Computed values

MgO (Fm-3m), Ni migration by the interstitial mechanism, path: the lowest for long-range travel, charge +2 by r2SCAN meta-GGA (remark: a rival form or path lies close; the supercell may bias an open shell's anisotropy; it may have changed its form; not checked against measurements) -> E$_m$ at +2% biaxial (001) in-plane strain, most favourable orientation 0.101 eV